The band of the rock of CH3 bonded to N (mixed with the umbrella of CH3 bonded to Si; the highest in wavenumber of 3 such; one mode per cell) at the reacting site after the step SiMe3* → SiMe2* + Me* (earlier: SiMe3(NMe2) dissociates at its bond to NMe2) on pristine Al(111) (1.1 nm² supercell) was studied in DFT-PBEsol (remark: not checked against measurements; the product may have lower forms), where its infrared intensity (per cell, field normal to the surface) equals 0.5 km/mol.

Within DFT-HSE06, the C<sub>O</sub>–Ca<sub>Hf</sub> center in m-HfO<sub>2</sub> (charge -1, spin 1/2, on the O site with 3 Hf at a mean 2.08 Å, about C1 symmetry, nucleus: O with 4 Hf at 2.11 to 2.23 Å, 2.69 Å from the atom with the most spin) is found to have an isotropic ¹⁷O hyperfine coupling a of -6.00 MHz, an axial ¹⁷O hyperfine coupling b (A∥ = a + 2b) of -1.95 MHz, a quadrupole coupling eQVzz/h of ¹⁷O of -0.90 MHz, a field-gradient asymmetry η of 0.54, a net spin on the atom (in its Voronoi cell) of 0.013 electrons and a net s spin on the atom (in its PAW sphere) of 0.001 electrons.

Within PBEsol ΔSCF on r²SCAN+rVV10 geometries, an F atom (bonded to Zn of the surface; accepting 2 H bonds from O) of reacted NF3 (split into NO (with O from the slab, on O) and 3 × F (on Zn)) on hydroxylated wurtzite ZnO(0001) (5.6 bridging OH/nm²) (coverage 0.92 × 10¹⁴ cm⁻²) (remark: not checked against measurements; the slab has an unscreened polarization field; other products may be lower) is found to have a core-level F 1s binding-energy shift (relative to F bonded to N in gaseous NF3) of -7.07 eV.

polar orthorhombic (Pca21) Hf<sub>0.5</sub>Zr<sub>0.5</sub>O<sub>2</sub> with Y on 6.25% of the cation sites and Ta on 6.25% of the cation sites (film orientation (001), biaxial strain +2%, one Hf<sub>14</sub>Zr<sub>14</sub>Y<sub>2</sub>Ta<sub>2</sub>O<sub>64</sub> SQS, switching path: uniform, via Pbcm, oxygen through the cation planes) was studied in r²SCAN+rVV10 (remark: not checked against measurements), where its switching barrier equals 152.5 meV per formula unit, its energy of the reversed state relative to the start, with the dopants left in place equals 0.3 meV per formula unit and its spontaneous polarization (half the charge switched along c) equals 70.9 μC/cm².

Within DFT-r2SCAN, the C<sub>i</sub> defect in trigonal NV<sub>2</sub> [P-31m, no. 162] (another low-lying site, C displaces N and occupies its site, adjacent to 6 V (host N off the lattice sites), 0.01 Å from the nearest ideal N site) (remark: rough, from a coarse k-mesh) is found to have a relaxation volume of 5.1 Å³.

Mn-doped β-Ga<sub>2</sub>O<sub>3</sub> (C2/m, 8.33% of Ga sites substituted, 3.2×10²¹ cm⁻³) (periodic array of neutral dopants, site beside 6 O, at the undoped r2SCAN lattice, site symmetry m) was studied in DFT-r2SCAN (remark: not checked against measurements; another form is close in energy, and other methods may prefer it), where its mean nearest-neighbor distance of Mn equals 2.020 Å, its shortest nearest-neighbor distance of Mn equals 1.895 Å, its longest nearest-neighbor distance of Mn equals 2.142 Å, its displacement of Mn from the lattice site equals 0.01 Å, its magnetic moment per dopant equals 4 μB and its mean nearest-neighbor distance of the replaced atom in the undoped host equals 1.998 Å.

Within DFT-r2SCAN, tetragonal Si<sub>3</sub>W<sub>5</sub> [I4/mcm, no. 140] (W<sub>5</sub>Si<sub>3</sub> structure, under uniaxial tensile stress along [001]) (remark: past the first instability in r2SCAN) is found to have a volume change (at 37.5% tensile strain) of 21.3 %, a volume change (at 40% tensile strain) of 22.8 %, a volume change (at 42.5% tensile strain) of 24.3 % and a volume change (at 45% tensile strain) of 25.7 %.

Within DFT-r2SCAN, the W-F pair (W on Mo's site and F off-centre on a vacant Mo site) in Mo [Im-3m] (108-site supercell, 3.80 Å apart, on lattice sites 4.46 Å apart, sharing 2 host neighbours, F beside 5 Mo) is found to have a change in the relaxation volume on pairing of 0.0 Å³, a largest displacement of a host atom of 0.08 Å, a Bader charge of W of -0.16 e, a shortest W-Mo distance of 2.73 Å, a displacement of W off the lattice site of 0.01 Å and a Bader charge of F of -0.79 e.

V_O near the a-ZrO<sub>2</sub>/a-Al<sub>2</sub>O<sub>3</sub> interface (d<sub>int</sub> = 0.1 Å (in a-Al<sub>2</sub>O<sub>3</sub>, from interface #1)) was studied in DFT-r2SCAN (remark: one site in one model; one charge is only metastable; the glass itself may hold the carrier; the same calculation in HSE06 missed its lab check), where its transition level above valence band of amorphous ZrO2 (-1/-2) equals 4.25 eV.

A Zn atom (bonded to 4 O; 3.48 Å from the defect) at interstitial H (charge -1; as a hydroxyl; nearest metals In at 2.6 Å, Zn at 2.6 Å, In at 2.6 Å, In at 2.9 Å and Zn at 2.9 Å) in a-InZnO (In:Zn = 1:1) was studied in HSE06 on r²SCAN geometries (remark: such values missed their lab check; a learned potential made the glass; metals trap two of the electrons, and in HSE06 such forms are almost never as stable as charge +1; includes a lasting rearrangement of the glass), where its quadrupole coupling C_Q of ⁶⁷Zn equals 21.3 MHz.

Re on W's site in amorphous W50Si20N30 (mean over sites) was studied in PBEsol on r²SCAN geometries (remark: not checked against measurements; a learned potential made the glass), where its substitution energy (against bulk Re and bulk W) equals 0.43 eV.

Within PBEsol on HSE06 geometries, the Ge<sub>Al</sub>–Si<sub>Al</sub> center in wurtzite AlN [P6<sub>3</sub>mc, no. 186] (charge +1, spin 1/2, about Cs symmetry, nucleus: Ge with 4 N at 1.93 to 2.24 Å, part of the defect and with the most spin) (remark: this charge is never the stable one; the isotropic part lacks core polarization) is found to have an isotropic ⁷³Ge hyperfine coupling a of -654 MHz and an axial ⁷³Ge hyperfine coupling b (A∥ = a + 2b) of -6.89 MHz.

Within ωB97M-V//r²SCAN+rVV10 with a CCSD(T) cluster correction, the etch step (*Ge)3GeBr + H2O(g) → (*Ge)3Ge(OH) + HBr(g) (H2O replacing Br) on Ge(111) with one Br on each top Ge atom (surface unit cell of 1.25 nm²) (remark: r2SCAN+rVV10 missed its lab check on barriers) is found to have an activation barrier (from the adsorbed state) of 1.47 eV, a transition-state energy (relative to the separated reactants) of 1.33 eV, a reverse barrier (from the adsorbed products) of 0.90 eV and an overall barrier (largest rise from any state to a later one, desorption included) of 1.47 eV.

Within LC-ωPBE-D3(BJ)/SMD//B3LYP-D4, the aqueous cleavage of the Si-Si bond of Si(SiH3)(OH)2-SiH3 (a cluster model of silicon) by F⁻ (1 further explicit water, etchant at 1 mol/L, associative path) (remark: this method missed its lab check; with so few waters the separated reactants lie too high, so the etchant seems too reactive) is found to have a Gibbs energy of the product complex relative to the separated reactants (25 °C) of -98.0 kJ/mol.

Within rev-vdW-DF2, the reaction AlH3(N(CH3)3)* → AlH3* + N(CH3)3* on Al-terminated Al3Ti(110) precovered with 17.9 Ti per nm² (1.4 nm² cell) (remark: this method missed its lab check on clean surfaces' barriers; the program warned about an electronic state; an adsorbed state may be short-lived; it may split as it lands; the surface itself rearranges; further bonds break past the saddle) is found to have an activation barrier from the adsorbed reactant of 0.88 eV.

Within DFT-r2SCAN, a Ge vacancy near the interface of SiO2 on relaxed Si0.25Ge0.75(001) (3.3 Å into the Si0.25Ge0.75 from interface 2, at a site bonded to 3 Ge + 1 Si, Fermi level at the VBM of Si0.25Ge0.75, against Ge) (remark: one site in one model; not checked against measurements) is found to have a formation energy (charge +1) of 3.55 eV and a formation energy (charge -3) of 4.39 eV.